| crystal | space group | functional | enthalpy of formation [eV/atom] |
|---|---|---|---|
| Ag$_6$Rh$_2$NdLa$_7$ | #42 | PBEsol | -0.3 |